clean α-Al₂O₃(0001) slab, N atom (bonded to H, and to O and Al of the surface; donating an H bond to O) of intact adsorbed NH, coverage 0.73 per nm² / r²SCAN+rVV10 / interatomic distance between bonded N and H atoms: 1.02 Å / length of the N-O bond to the substrate: 1.58 Å / length of the N-Al bond to the substrate: 1.86 Å / H···O hydrogen-bond length (as donor): 2.29 Å / height relative to the topmost heavy atom of the surface before adsorption: 1.4 Å
(101) surface of α-cristobalite SiO₂ with a single-silanol density of 4.9 nm⁻², N atom (in Cl3H2NTa; bonded to 2 H and Ta) of the adsorbed product of the step O-TaCl4* + NH3 → O-TaCl3(NH2)* + HCl (earlier: TaCl5 binds at O-H and loses Cl as HCl), coverage 0.61 per nm² / r²SCAN+rVV10 (remark: the product may have lower forms) / interatomic distance between bonded N and H atoms: 1.01 Å / interatomic distance between bonded N and Ta atoms: 1.93 Å / height relative to the topmost heavy atom of the surface before adsorption: 2.4 Å
Si₃N₄(0001) (β phase, NH₂: 6.0 nm⁻², NH: 6.0 nm⁻²), surface N atom (bonded to H and Si, and to Si of the adsorbate; accepting an H bond from N, donating an H bond to N; level with the adsorbate-free surface's top heavy atom) beside the adsorbed product of the step N-SiH(NMe2)2* + H → N-SiH(NMe2)* + HNMe2 (earlier: SiH(NMe2)3 binds at N-H and loses NMe2 as HNMe2), coverage 0.67 per nm² / r²SCAN+rVV10 (remark: the product may have lower forms) / interatomic distance between bonded N and H atoms: 1.02 Å / interatomic distance between bonded N and Si atoms: 1.73 Å / r(N_surf–Si_ads): 1.71 Å / H-to-acceptor distance in the hydrogen bond received from nitrogen: 2.38 Å / H···N hydrogen-bond length (as donor): 1.97 Å
pristine rutile TiO₂(110), N atom (in H3N2; bonded to H and N, and to Ti of the surface; accepting an H bond from O) of the adsorbed product of the step N2H4 → NHNH2* + H* (N2H4 dissociates at a bond to H), coverage 0.87 per nm² / r²SCAN+rVV10 (remark: the product may have lower forms) / interatomic distance between bonded N and H atoms: 1.02 Å / d(N–N): 1.45 Å / length of the N-Ti bond to the substrate: 2.00 Å / H-to-acceptor distance in the hydrogen bond received from oxygen: 2.27 Å / height relative to the topmost heavy atom of the surface before adsorption: 0.7 Å
(10-10) surface of AlN with one NH₂ group bound to each outermost aluminum atom and one hydrogen atom to each outermost nitrogen atom, surface N atom (bonded to 2 H and Al, and to Al of the adsorbate; 0.1 Å above the adsorbate-free surface's top heavy atom; one of 2 alike) beside intact adsorbed AlCl3, coverage 1.08 per nm² / r²SCAN+rVV10 / interatomic distance between bonded N and H atoms: 1.02 Å / interatomic distance between bonded N and Al atoms: 1.92 Å / r(N_surf–Al_ads): 1.96 Å
fluorinated wurtzite ZnO(10-10), with 11.9 F per nm², N atom (bonded to 2 H and C, and to Zn of the surface; donating an H bond to F) of intact adsorbed aniline, coverage 0.75 per nm² / r²SCAN+rVV10 (remark: the surface is metastable, as it has a lower form; a bond of the surface opens) / interatomic distance between bonded N and H atoms: 1.02 Å / interatomic distance between bonded N and C atoms: 1.45 Å / length of the N-Zn bond to the substrate: 2.03 Å / H···F hydrogen-bond length (as donor): 2.02 Å / height relative to the topmost heavy atom of the surface before adsorption: 1.4 Å